First-principles data

[DFT-PBE] KTO (space group Pm-3m, cubic) (remark: doubtful): minimum optical phonon frequency ω_min at the Γ point (imaginary modes negative) = -53.40 cm⁻¹